Simulation summary

transition-state theory on r2SCAN+rVV10 predicts that the reaction [C4H12NSi]* + Ru(cymene)(chd) → [C4H12NSi]Ru(cymene)* + chd (Ru(cymene)(chd) = (1,3-cyclohexadiene)(p-cymene)ruthenium) at a full inhibitor layer of bis(dimethylamino)dimethylsilane (bound by SiMe2(NMe2)2 + H* → SiC4H12N* + C2H7N; 2.1 per nm²) on a-SiO<sub>2</sub> with an OH site density of 4.1 sites/nm² (1.45 nm² cell, gas at 10 Pa) (remark: not checked against measurements; a spectator ligand has slipped on or left its metal; no saddle was found; one patch of a glass that a learned potential made; the products lie above the transition state; the slab has a lower form; with estimated vibrations) has a log10 of net reaction events per site per second at 150 °C, disregarding competing reactions of -31.5, a log10 of net reaction events per site per second at 250 °C, disregarding competing reactions of -25.5 and a log10 of net reaction events per site per second at 350 °C, disregarding competing reactions of -21.4.

ωB97X-D3(BJ) predicts that the reactant complex of the gas-phase reaction CH3C(O)OH + Si(NH2)4 → NH3 + Si(NH2)3(OC(O)(CH3)) (singlet; second reactant: a molecular model of an amino group; surface modeled: silicon nitride) has a S − ΣS(free reactants) at 298 K, 1 bar of -148.0 J/(mol K) and a net Hirshfeld charge on the first reactant moiety of -0.09 e.

r2SCAN+rVV10 gives anatase TiO<sub>2</sub>:In,Sb (4 In and 4 Sb at Ti sites, 8-formula-unit cell) (lowest arrangement found, stress-free, space group I-4m2) (remark: not checked against measurements) a VBM O fraction of 0.99, a relative contribution of O orbitals to the CB edge of 0.37, a relative contribution of Sb orbitals to the CB edge of 0.32 and a relative contribution of In orbitals to the CB edge of 0.31.

ωB97M-V//ωB97X-D3(BJ) gives loss of Br⁺ from gas-phase AlHBr<sub>2</sub>⁺ leaving neutral AlHBr (remark: not checked against measurements) a ΔE of dissociation at 0 K of 5.71 eV.